crystal & symmetry & case & method & result \\
\hline
MgCaSrAs$_{2}$ & Cmc2$_{1}$ & - & HSE06 hybrid DFT & computed E$_{g}$ (direct) 1.84 eV; computed E$_{g}$ (with SOC) 1.49 eV \\
Ga$_{2}$Ag$_{2}$MgCa & P$\bar{3}$m1 & - & r2SCAN meta-GGA & principal EFG component V$_{zz}$ at the Ca site -0.95 ×10²¹ V/m²; electric field gradient asymmetry η at the calcium nucleus 0.00; unsigned quadrupole coupling constant (QCC) of Ca 0.936 MHz; highest zero-field quadrupole resonance frequency of the Ca nuclei 0.201 MHz; principal EFG component V$_{zz}$ at the Mg site 0.54 ×10²¹ V/m²; electric field gradient asymmetry η at the magnesium nucleus 0.00 \\
Ru$_{2}$SbTe$_{3}$ & Pm & - & r2SCAN meta-GGA & ΔH$_{f}$ -0.34 eV/atom \\
Ta2NbV & P4/mmm & - & r2SCAN meta-GGA & V-site μ$_{spin}$ magnitude (incl. SOC) 1.48 Bohr magnetons \\
GaIn$_{6}$Mg$_{5}$ & Immm & - & r2SCAN meta-GGA & average Bader charge of Mg 1.44 e; average Bader charge of In -1.10 e; average Bader charge of Ga -0.60 e \\
BiSn$_{2}$Mg$_{2}$ & P2$_{1}$/m & - & r2SCAN+rVV10 & spectral extent of optical hyperbolicity 0.00 eV; average interband contribution to Im(ε) in the 800–2500 nm range 57 \\
Co$_{2}$YGe$_{4}$ & Pnma & - & r2SCAN meta-GGA & V/N 15.5 Å³/atom \\
CuTlSbBr$_{6}$ & C2 & 121Sb nuclear gamma resonance (NGR) spectrum & r2SCAN+rVV10 & Sb Mössbauer isomer shift with respect to InSb -9.45 mm/s; eQV_zz(Sb) -2.50 mm/s; principal EFG component V$_{zz}$ at the Sb site 5.71 ×10²¹ V/m²; electric field gradient asymmetry η at the antimony nucleus 0.03 \\
GaNiY & P6$_{3}$/mmc & - & r2SCAN meta-GGA & V/N 18.5 Å³/atom \\
CdBaK$_{2}$As$_{2}$ & Pmc2$_{1}$ & - & r2SCAN+rVV10 & electron effective mass along a 0.11 m_0; c-axis electron effective mass 0.16 m_0; effective electron mass in the b direction 0.19 m_0 \\
VO(SeO3) & P21/c & - & r2SCAN+U shifted to the HSE06 gap & 589 nm refractive index for polarization 38° off the c-axis 2.01; refractive index along the b axis at 589 nm 2.04; index of refraction at 589 nm along a principal axis tilted 29° from a 2.16 \\
PuNiNa$_{2}$O$_{6}$ & P2$_{1}$/c & - & r2SCAN+U & d$_{NN}$(Ni–O) 1.89 Å; d$_{NN}$(Pu–O) 1.90 Å; d$_{NN}$(Na–O) 2.35 Å \\